formula  symmetry  functional  plasma frequency ωp [eV]  root-mean-square Fermi velocity [×10⁵ m/s]  resistivity–mean free path product (ρλ) [×10⁻¹⁶ Ω m²]  minimum plasma frequency [eV]  largest intraband plasma frequency [eV]  resistivity–mean free path product along the best axis [×10⁻¹⁶ Ω m²]
Sn2PtNi  P-3m1  r2SCAN  7.04  9.31  9.55  5.16  7.82  7.73
Ti6SiSb2  P-62m  r2SCAN  1.53  2.08  45.0  1.49  1.62  38.7
Hf4C2Bi  R-3m  r2SCAN  4.06  4.72  15.6  2.60  4.62  12.8
ZnHfBaAs3  P21/m  r²SCAN+rVV10  2.43  3.76  35.2  1.48  3.13  23.0